Calculated properties

[optB88-vdW] Hf₂IrAl₅ in C2/m, monoclinic: calculated VBM–CBM gap = 0.00 eV